DFT results

Crystal  Symmetry  System  Functional  Adsorption height of N relative to the highest film atom [Å]  Shortest N–Si adsorbate–substrate distance [Å]
molybdenum disilicide (MoSi2)  #139  freestanding (001) thin film (t = 1.17 nm), atomic layers: 9, termination: Si on Mo (both surfaces), as-cut outer layer spacing: 1.29 Å, adsorbate: N (ordered, top surface), coverage: 9.7 atoms/nm²  r2SCAN  0.57  1.70